How well do first-principles methods describe claudetite (As2O3) (P21/c)?

Density: calculated: HSE06+D3 4.31 g/cm³; LDA 4.38 g/cm³; r²SCAN+D4 4.23 g/cm³; PBE+D3(BJ) 4.189 g/cm³; r²SCAN+rVV10 4.29 g/cm³ | lab: 4020 kg/m³, or 4.02 g/cm³ (monoclinic (claudetite II))